PdTl2 in I4/mcm, DFT-r2SCAN optimised crystal structure; PBEsol + Boltzmann transport with a constant mean free path (remark: the same calculation in r2SCAN missed its lab check; the mean Hall coefficient's sign depends on the scattering that is assumed); ordinary weak-field Hall coefficient at 295 K (negative if electron-like) (field along a): -0.880 ×10⁻¹⁰ m³/C; ordinary weak-field Hall coefficient at 295 K (negative if electron-like) (field along c): -1.77 ×10⁻¹⁰ m³/C; ordinary weak-field Hall coefficient at 295 K (negative if electron-like) (averaged over directions): -1.18 ×10⁻¹⁰ m³/C